Within rVV10, SbO2At in Cmcm (-1% biaxial strain in the (001) plane) is found to have an atomic volume of 21.4 Å³ per atom.
Within DFT-HSE06, BaAuZn2 in R3m is found to have an atomic volume of 26.1 Å³ per atom.